MoTe2, two-dimensional structure, uniaxial ΔL/L_0 = -2% along the in-plane direction orthogonal to a shortest lattice vector | GGA-PBEsol (remark: doubtful) | density of states within about 0.2 eV of the Fermi energy: 0.164 states/eV per atom
orthorhombic AlGa3P4 (#25), +2.25% [100]/[010] shear strain | PBE0@PBE | calculated lowest direct band-gap energy E_dir: 2.882 eV
hexagonal WNbS4 (#187), +1.6% biaxial strain in (0001), no Poisson relaxation | vdW-DF-C09 | calculated electronic band gap: 0.00 eV
trigonal NbMo2TiS8 (#156) | PBE+D3(BJ) | lattice parameter along the a axis: 3.221 Å | c-axis lattice parameter: 23.80 Å | volumetric mass density: 4.575 g/cm³ | avg. NN distance r_NN: 2.419 Å | smallest first-neighbour distance of titanium: 2.399 Å | longest center-to-vertex distance in the Ti coordination polyhedron: 2.408 Å
LaFeO3 (Pm-3m), at 1.5 GPa | GGA-PBEsol | magnetic moment: 0.53 μ_B/atom; vs expt.: LaFeO3 (orthorhombic perovskite, Pnma) at ambient pressure: saturation moment per atom 0.0088 μB (single crystal, in a saturating field, weak ferromagnetic moment of canted antiferromagnet)
rhombohedral BiKO2 (#166), external pressure of 15 GPa | GGA-PBE | lattice parameter along the a axis: 3.471 Å | c-axis lattice parameter: 17.73 Å | volumetric mass density: 7.539 g/cm³ | avg. NN distance r_NN: 2.439 Å | smallest first-neighbour distance of oxygen: 2.384 Å | longest center-to-vertex distance in the O coordination polyhedron: 2.384 Å
monoclinic Ga8As5Sb3 (#8), +0.5% uniaxial strain parallel to [001] | GGA-PBE | average volume per atom: 26.1 Å3/atom
monoclinic Sn2SSe (#12) | GGA-PBEsol | volumetric mass density: 5.816 g/cm³ | avg. NN distance r_NN: 2.896 Å | lattice parameter along the a axis: 13.71 Å | lattice constant b: 4.130 Å | c-axis lattice parameter: 7.131 Å | conventional unit cell angle β: 99.83 °
rhombohedral Mg2GeSiO6 (#146), R3-ordered, unlike-pair fraction 100% | GGA-PBE | relative energy vs. the R3 ordering with 25% heteroatomic pairs: 89.18 meV/atom
Ba2Fe2OS2F2 (I4/mmm), -1.2% uniaxial strain along [001] | GGA-PBE | calculated electronic band gap: 0.00 eV
TiCr2Ge6 (C222), -4.5% biaxial strain in the (001) plane | GGA-PBE | magnetic moment: 0.22 μ_B/atom
Ge4SeS7, two-dimensional structure, lattice parameters set to Sn4SeS7 values | GGA-PBE | conduction-band effective mass: 0.38 m_0